Simulation summary

Task: estimate the SevenNet-0 (machine-learned potential) result for NaFeAsO4 (Pnma) (remark: not the ground state).
Answer: K0 67 GPa

Task: estimate the PET-OMat-S (machine-learned potential) result for TiMn5Sn2 (Amm2).
Answer: K0 65 GPa

Q: What does SevenNet-l3i5 (machine-learned potential) give for ordered Ge0.125Si0.875 (Pmm2)?
A: The K0 is 89 GPa.

Q: What does optB88-vdW give for AlOCl (Pmmn)?
A: The K0 is 53 GPa.

Q: What does SevenNet-0 (machine-learned potential) give for BaSr2Hf3O9 (P4/mmm)?
A: The K0 is 166 GPa.

Q: What does MACE-MPA-0 (machine-learned potential) give for BaAuBi (P63/mmc)?
A: The K0 is 36 GPa.

Q: What does MACE-MPA-0 (machine-learned potential) give for cupric oxide (P42/mmc)?
A: The K0 is 132 GPa.

Q: What does PBE+D3(BJ) give for PbCaF4 (R-3m)?
A: The K0 is 72 GPa.

Task: estimate the r²SCAN result for Na2SrCdSb2 (Pmc21).
Answer: K0 32 GPa

Q: What does PET-OMat-S (machine-learned potential) give for CuAu-ordered In0.5Al0.5As (P-4m2)?
A: The K0 is 57 GPa.

Task: estimate the PBE+D3(BJ) result for 1T-platinum ditelluride.
Answer: K0 73 GPa

Task: estimate the PET-OMAD-S+D3(BJ) (machine-learned potential) result for lithium arsenide (P6/mmm).
Answer: K0 28 GPa